SiHOC(CH3)(CHC(CH3)(O))* → acac* + SiH* over ScSi(010), Sc/Si termination, axes c < a < b, acac: acetylacetonate by RPBE//rev-vdW-DF2 (remark: not checked against measurements) -> ΔE of reaction with adsorbates at infinite separation -0.90 eV
pristine In0.5Ga0.5As(110) surface, etch step (*As)2(*Br)2InBr → the surface without it + InBr3(g) (InBr3 leaving; once the site has reacted with 3 Br2), surface area of 1.46 nm² per cell by rev-vdW-DF2//r2SCAN+rVV10 (remark: not checked against measurements; the alloy is an ordered stand-in) -> net reaction energy after product desorption 1.11 eV